Calculated properties

sodium interstitial in amorphous MgSiO₃, net charge +1, mean of per-cell minimum-energy sites by DFT (r2SCAN) (remark: this method missed its lab check; a learned potential made the glass) → nearest-neighbour distance from Na 2.25 Å
extra Na atom in OSG (SiCOH) with a methyl group on every Si, net charge +1, mean of per-cell minimum-energy sites by DFT (r2SCAN) (remark: this method missed its lab check; the glass is a bond-switching model) → nearest-neighbour distance from Na 2.30 Å
SiC (P6₃mc), Na interstitial at the Si-core 30° basal Shockley partial dislocation, 4H polytype, Burgers vector 1/3⟨1-100⟩, line along ⟨11-20⟩, glide plane (0001), core structure: glide set, with its core atoms paired along the line, one defect per 12.3 Å of line by DFT (r2SCAN) → nearest-neighbor distance of Na at the dislocation core, charge state +1 2.13 Å, Löwdin charge on Na at the dislocation core in charge state +1 0.81 e, distance r from the core center, most stable site, charge state +1 0.7 Å, percentage excess in Voronoi volume, in the pristine core, at its preferred site in charge state +1 7.5 %